Simulation summary

perovskite SrTiO3 with 4 Sr replaced by Na and 4 Ti by Nb in a supercell of 8 formula units, P1, one SQS, σij = 0 by r²SCAN+rVV10 (remark: not checked against measurements) → O-projected weight of the valence band edge 0.98, Nb contribution to the conduction band minimum 0.63, Ti contribution to the conduction band minimum 0.28, O contribution to the conduction band minimum 0.08
a (111) superlattice of rock-salt MgO and CaO, 3 and 1 cation planes in turn, stress-free, space group R-3m by r²SCAN+rVV10 (remark: not checked against measurements) → O-projected weight of the valence band edge 0.98, Ca contribution to the conduction band minimum 0.87, O contribution to the conduction band minimum 0.12
rutile TiO2 with 2 Ti replaced by Zn and 4 by Sb in a supercell of 12 formula units, lowest arrangement found, stress-free, space group Cmmm by r²SCAN+rVV10 (remark: not checked against measurements) → O-projected weight of the valence band edge 0.99, Ti contribution to the conduction band minimum 0.66, O contribution to the conduction band minimum 0.16, Sb contribution to the conduction band minimum 0.16
rutile-type TiO2 with 1 substitutional Nd on the Ti sublattice and 1 interstitial H per 16-formula-unit cell, relaxed to zero stress, lowest-energy configuration sampled, SG P1 by r²SCAN+rVV10 (remark: not checked against measurements; the rutile cell is partly reconstructed; the rutile cell can't hold a distortion that may lower it; 4f levels left out) → O-projected weight of the valence band edge 0.98, Ti contribution to the conduction band minimum 0.94, O contribution to the conduction band minimum 0.05